Computed values

| Compound | Symmetry | System | Functional | Lattice parameter a [Å] | Density ρ [g/cm3] | Average nearest-neighbor distance ⟨d_NN⟩ [Å] | min. Sr–1NN distance [Å] | First-shell Sr bond distance (max.) [Å] | (111) out-of-plane strain [%] |
|---|---|---|---|---|---|---|---|---|---|
| BaSrAgBi | F-43m | (111) biaxial strain, ε = -2% | r2SCAN | 8.176 | 6.591 | 3.501 | 3.487 | 3.699 | 1.896 |